With rev-vdW-DF2//r2SCAN+rVV10, we obtain for RuO4 adsorbed on β-Si3N4(0001) with 6.0 Cl and 6.0 NH per nm² (1.50 nm² cell) (remark: not checked against measurements) a molecular adsorption energy (negative if bound) of -0.22 eV.
With optB88-vdW//r2SCAN+rVV10, we obtain for MoO2Cl2 adsorbed on a full inhibitor layer of aniline (bound by aniline → C6H6N* + ½ H2; 3.4 per nm²) on bare WC(0001), ending in W (0.88 nm² cell) (remark: not checked against measurements; the layer has a lower form) a molecular adsorption energy (negative if bound) of -1.31 eV.
With rev-vdW-DF2//r2SCAN+rVV10, we obtain for bis(ethylcyclopentadienyl)ruthenium adsorbed on a full inhibitor layer of butanethiol (bound by BuSH + OH* → C4H9S* + H2O; 4.1 per nm²) on amorphous MoO3 surface bearing 4.1 OH groups per square nanometer, a model of the native oxide on Mo metal (1.46 nm² cell) (remark: not checked against measurements; one patch of a glass that a learned potential made) a molecular adsorption energy (negative if bound) of -0.83 eV.
Calculations on HfCl4 adsorbed on a full inhibitor layer of butanethiol (bound by BuSH → C4H9S* + ½ H2; 5.6 per nm²) on pristine Cu(110) (1.08 nm² cell) with r2SCAN+rVV10 (remark: not checked against measurements) yield a molecular adsorption energy (negative if bound) of -0.33 eV.
Calculations on hydridodimethylaluminium adsorbed on a full inhibitor layer of (dimethylamino)trimethylsilane (bound by SiMe3(NMe2) + H* → SiC3H9* + C2H7N; 2.8 per nm²) on a-SiO2 (4.1 OH/nm²) (1.45 nm² cell) with rev-vdW-DF2//r2SCAN+rVV10 (remark: not checked against measurements; one patch of a glass that a learned potential made; the slab has a lower form) yield a molecular adsorption energy (negative if bound) of -0.52 eV.
Calculations on tetrakis(dimethylamido)zirconium adsorbed on a full inhibitor layer of acetylacetone (enol) (bound by Hacac + OH* → C5H7O2* + H2O; 3.0 per nm²), less one molecule per cell, on monoclinic ZrO2(-111), hydroxylated (4.5 bridging OH per nm²) (1.33 nm² cell) with r2SCAN+rVV10 (remark: not checked against measurements; the reference layer relaxed to a lower form) yield a molecular adsorption energy (negative if bound) of -1.09 eV.
With r2SCAN+rVV10, we obtain for MoO2Cl2 adsorbed on a full inhibitor layer of butylphosphonic acid (bound by BuPO3H2 + OH* → PC4H10O3* + H2O; 1.4 per nm²), less one molecule per cell, on amorphous WO3 slab with a surface OH density of 4.1 per nm², modeling the native oxide on tungsten (1.46 nm² cell) (remark: not checked against measurements; one patch of a glass that a learned potential made) a molecular adsorption energy (negative if bound) of -0.87 eV.
Calculations on methoxo(methyl)bis(methylcyclopentadienyl)hafnium adsorbed on 4H-SiC(0001) surface with each outermost Si atom capped by a single H (0.98 nm² cell) with rev-vdW-DF2//r2SCAN+rVV10 (remark: not checked against measurements; on the hexagonally stacked one of this polytype's two terraces) yield a molecular adsorption energy (negative if bound) of -0.59 eV.
Calculations on bis(ethylcyclopentadienyl)ruthenium adsorbed on Si0.5Ge0.5(100) surface with each dimer's Si bearing OH and its Ge bearing H, on alternate sides of the dimer row (1.22 nm² cell) with optB88-vdW//r2SCAN+rVV10 (remark: not checked against measurements; one random arrangement of the alloy) yield a molecular adsorption energy (negative if bound) of -1.15 eV.
With optB88-vdW//r2SCAN+rVV10, we obtain for tricarbonyl(trimethylenemethane)ruthenium adsorbed on a full inhibitor layer of butanoic acid (bound by nPrCOOH → C4H7O2* + ½ H2; 6.3 per nm²), less one molecule per cell, on pristine Ru(0001) (1.57 nm² cell) (remark: not checked against measurements) a molecular adsorption energy (negative if bound) of -0.47 eV.
Calculations on HfCl4 adsorbed on a full inhibitor layer of (dimethylamino)trimethylsilane (bound by SiMe3(NMe2) + H* → SiC3H9* + C2H7N; 3.1 per nm²) on hydroxylated monoclinic HfO2(-111) slab with a terminal OH density of 2.3 nm⁻² and a bridging OH density of 2.3 nm⁻² (1.31 nm² cell) with ωB97M-V//r2SCAN+rVV10 (remark: not checked against measurements) yield a molecular adsorption energy (negative if bound) of -0.40 eV.
With rev-vdW-DF2//r2SCAN+rVV10, we obtain for ZrCl4 adsorbed on a full inhibitor layer of aniline (bound by aniline → C6H6N* + ½ H2; 4.5 per nm²) on clean TiN(100) surface (1.78 nm² cell) (remark: not checked against measurements) a molecular adsorption energy (negative if bound) of -0.28 eV.
Calculations on diethylzinc adsorbed on a full inhibitor layer of butanethiol (bound by BuSH → C4H9S* + ½ H2; 5.9 per nm²), less one molecule per cell, on pristine Mo(110) (1.54 nm² cell) with r2SCAN+rVV10 (remark: not checked against measurements) yield a molecular adsorption energy (negative if bound) of -0.37 eV.
With ωB97M-V//r2SCAN+rVV10, we obtain for H2 adsorbed on OH-terminated amorphous Al2O3 (7.2 OH per nm²) carrying O-Ru(C5H5)* formed via O-H* + RuCp2 → O-Ru(C5H5)* + CpH (1.11 nm² cell) (remark: not checked against measurements; a bond of the adsorbed molecule is much longer than in the gas; one patch of a glass that a learned potential made; the slab has a lower form) a molecular adsorption energy (negative if bound) of -0.19 eV.
Calculations on bis(ethylcyclopentadienyl)ruthenium adsorbed on a full inhibitor layer of (dimethylamino)trimethylsilane (bound by SiMe3(NMe2) + H* → SiC3H9* + C2H7N; 2.8 per nm²), less one molecule per cell, on hydroxylated wurtzite ZnO(0001), with 5.6 bridging OH per nm² (1.44 nm² cell) with rev-vdW-DF2//r2SCAN+rVV10 (remark: not checked against measurements; the polar slab has an unscreened field) yield a molecular adsorption energy (negative if bound) of -0.84 eV.
With optB88-vdW//r2SCAN+rVV10, we obtain for pyridine adsorbed on bare cubic TaN(100), distorted (1.54 nm² cell) (remark: not checked against measurements; a structure isn't fully relaxed; its electronic state is in doubt; the ideal slab's distortion is peculiar to this cell) a molecular adsorption energy (negative if bound) of -2.27 eV.
Calculations on trichloro(cyclopentadienyl)hafnium adsorbed on bare Co(0001) (0.84 nm² cell) with RPBE//r2SCAN+rVV10 (remark: not checked against measurements) yield a molecular adsorption energy (negative if bound) of 0.43 eV.
With rev-vdW-DF2//r2SCAN+rVV10, we obtain for H2 adsorbed on amorphous TiO2 surface with 4.1 OH per nm², after ligand-exchange chemisorption O-H* + Ru(dmpd)2 → O-Ru(dmpd)* + Hdmpd (1.46 nm² cell) (remark: not checked against measurements; one patch of a glass that a learned potential made; the precursor's own reaction is doubtful) a molecular adsorption energy (negative if bound) of -0.37 eV.
With optB88-vdW//r2SCAN+rVV10, we obtain for H2 adsorbed on Si(100)-(2×1), with one H on each dimer atom, carrying the product of Si-H* + Mo(NMe2)4 → Si-Mo(NMe2)3* + HNMe2 (1.18 nm² cell) (remark: not checked against measurements; the precursor's own reaction is doubtful) a molecular adsorption energy (negative if bound) of -0.22 eV.
With optB88-vdW//r2SCAN+rVV10, we obtain for H2O adsorbed on a full inhibitor layer of trimethoxy(propyl)silane (bound by Si(nPr)(OMe)3 → SiC5H13O2* + CH3O*; 1.3 per nm²) on bare C54-TiSi2(001) (1.57 nm² cell) (remark: r2SCAN+rVV10 missed its lab check on layers' densities and losses; the slab has a lower form) a molecular adsorption energy (negative if bound) of -0.86 eV.
With HSE06-D3(BJ)//r2SCAN+rVV10, we obtain for MoCl5 adsorbed on hydroxylated hexagonal La2O3(0001) (10.0 OH/nm²) (1.20 nm² cell) (remark: not checked against measurements; includes a rearrangement of the surface; the slab has a lower form; the surface has many forms, and lower ones may exist) a molecular adsorption energy (negative if bound) of -4.85 eV.
With rev-vdW-DF2//r2SCAN+rVV10, we obtain for bis(ethylcyclopentadienyl)ruthenium adsorbed on a full inhibitor layer of butylphosphonic acid (bound by BuPO3H2 → PC4H10O3* + H*; 2.8 per nm²) on native oxide of Co metal (wurtzite CoO(0001) model, 5.7 bridging OH groups per nm²) (1.40 nm² cell) (remark: not checked against measurements; this method nearly closes the oxide's gap) a molecular adsorption energy (negative if bound) of -0.87 eV.
With rev-vdW-DF2//r2SCAN+rVV10, we obtain for methoxo(methyl)bis(methylcyclopentadienyl)hafnium adsorbed on a-InGaZnO4 (6.9 OH/nm²) (1.16 nm² cell) (remark: not checked against measurements; one patch of a glass that a learned potential made; the slab has a lower form) a molecular adsorption energy (negative if bound) of -1.36 eV.